r2SCAN-D4/SMD//B3LYP-D4 predicts that SiH(GeH3)(OH)-H + OH⁻ (aqueous Si-H cleavage, SiGe cluster model) (3 additional explicit H₂O, etchant at 1 mol L⁻¹, associative reaction path) (remark: this method missed its lab check) has a ΔG of the reactant complex vs. separated reactants (25 °C) of -18.6 kJ/mol, a ΔG‡(TS1) vs. separated reactants (Si–O formation, 25 °C) of 35.9 kJ/mol, a G_rel of the 1st intermediate (adduct, T = 25 °C, referenced to separated reactants) of 2.2 kJ/mol, a ΔG_TS2 relative to the free reactants (Si-H breaking, T = 25 °C) of 31.0 kJ/mol, a G_rel of intermediate 2 after bond scission and attachment of a new group to the center (25 °C, reference: separated reactants) of 4.4 kJ/mol and a Gibbs free energy change at 25 °C from the isolated reactants to the third transition state (transfer of hydrogen) of 3.5 kJ/mol.

r2SCAN-D4/SMD//B3LYP-D4 predicts that Si-Si bond oxidation in an aqueous medium with ClO⁻ as the oxidant (silicon represented by a Si(SiH3)3-SiH3 cluster) (explicit solvation by 3 extra waters, 1 molar etchant, oxidation in more than one elementary step) (remark: this method missed its lab check) has a ΔG of the reactant complex vs. separated reactants (25 °C) of 40.6 kJ/mol, a Gibbs energy of the uncleaved intermediate referenced to infinitely separated reactants at 25 °C of 41.1 kJ/mol, a Gibbs energy of the second transition state relative to the separated reactants (Si-O forms, Si-Si breaks and O-Cl breaks, 25 °C) of 32.1 kJ/mol and a ΔG of the product complex vs. separated reactants (25 °C) of -413.8 kJ/mol.

PBE0-D3(BJ)/SMD//B3LYP-D4 predicts that the aqueous cleavage of the Si-H bond of Si-H on the dimer of a nine-atom cage cut from Si(100) and capped with H (a cluster model of silicon) by OH⁻ with N(CH3)4⁺ (3 additional explicit water molecules, 1 M preassociated etchant, associative pathway) (remark: this method missed its lab check) has a ΔG of the reactant complex vs. separated reactants (25 °C) of 22.9 kJ/mol, a ΔG‡(TS1) vs. separated reactants (Si–O formation, 25 °C) of 49.3 kJ/mol, a free energy ΔG of the reaction intermediate referenced to infinitely separated reactants (adduct, 25 °C) of 23.1 kJ/mol, a free energy of the second transition state (Si–H bond breaking and hydrogen transfer) with respect to the isolated reactants at 25 °C of 59.5 kJ/mol and a ΔG of the product complex vs. separated reactants (25 °C) of -56.0 kJ/mol.

r2SCAN-D4/SMD//B3LYP-D4 predicts that the cleavage of the Ti-O bond in TiF3-OSi(OH)3 (a model cluster for Ti silicate) by aqueous HF (extra explicit waters: 3, etchant: 1 M, path: new group binds to the metal first) (remark: this method missed its lab check; includes the metal's uptake of water; the metal may hold too few waters; forms with a further bridge, which can be much lower, were left out) has a ΔG of the reactant complex vs. separated reactants (25 °C) of -41.5 kJ/mol, a first transition-state free energy with respect to infinitely separated reactants (titanium–fluorine bond formation and hydrogen transfer, 25 °C) of -11.3 kJ/mol, a G(first intermediate) − G(separated reactants) at 25 °C (intermediate with the bond intact and a new non-water group on the metal) of -47.2 kJ/mol, a second-intermediate free energy referenced to the free reactants (bond not yet broken, entering group other than water bonded to the metal, 25 °C) of -55.4 kJ/mol, a Gibbs free energy of TS3 (Ti-O bond cleavage) relative to the separated reactants at 25 °C of -19.3 kJ/mol and a ΔG of the product complex vs. separated reactants (25 °C) of -50.6 kJ/mol.